ordered CdSe$_{0.5}$Te$_{0.5}$ (#115); PBEsol; volume per atom: 31.1 Å³/atom
ordered SnS$_{0.5}$Se$_{0.5}$ (#26); rev-vdW-DF2; volume per atom: 26.0 Å³/atom
Sr2TiSnO6 (P4/mmm); rigid-ion Morse (force field); volume per atom: 12.8 Å³/atom
ordered Mg$_{0.25}$Zn$_{0.75}$O (#156), +1.6% strain applied along the [1-100] axis; PET-OMAD-S+D3(BJ) (machine-learned potential); volume per atom: 11.7 Å³/atom